## Co5FeMn6 [No. 71], (001) facet, 5.9 Å slab
r2SCAN results
magnetic moment: 2.82 μB/atom

## Ir5Mn [No. 65]
HSE06 results
magnetic moment: 0.36 μB/atom

## Bi2CaMn2 [No. 11]
HSE06 results
remark: not the ground state
magnetic moment: 1.66 μB/atom

## Cl6CsMnV [No. 149]
r2SCAN results
magnetic moment: 0.78 μB/atom

## PtNi3 [R-3m], (10-10) surface, 6.0 Å film
LDA results
magnetic moment: 0.62 μB/atom

## Mn2ZrWO8 [Cmmm], (010) surface, 3.5 Å film
HSE06 results
remark: not the ground state
magnetic moment: 0.67 μB/atom

## IrO7Y3 [No. 63]
HSE06 results
magnetic moment: 0.18 μB/atom

## AsBaMn2P [No. 107], (100) facet, 7.6 Å slab
optB88-vdW results
magnetic moment: 0.84 μB/atom